According to PBEsol+DMFT, substitutional Cr on the Si site in wurtzite-stannite ZnCu₂SiS₄ (1/4 substitution) has a largest paramagnetic-state d-shell local moment at long times of 2.370 μ_B and a largest instantaneous d-shell magnetic moment of 2.776 μ_B. At the PBEsol+DMFT level, Nb₇SrO₉ (P4/mmm) shows a largest paramagnetic-state d-shell local moment at long times of 0.109 μ_B and a largest instantaneous d-shell magnetic moment of 1.579 μ_B.